r2SCAN meta-GGA gives FeGaIr₄Mn₂ [I4/mmm, no. 139] a magnetization M of 0.00 Bohr magnetons per atom.

r2SCAN meta-GGA gives BiI₆LaLi₂ [P2₁/m, no. 11] a calculated density of 4.71 g/cc, a ΔE vs. competing phases of 69 meV per atom and a cohesive energy Ec of 2.96 eV/atom.

GW (G0W0 from r²SCAN) gives CsLuZn3Se5 [R3m] a theoretical VBM–CBM gap of 3.03 eV.

r²SCAN+rVV10 gives cubic perovskite Br₃CaCs [Pm-3m, no. 221] a G of 13.7 GPa and an elastic modulus (E) of 35 GPa.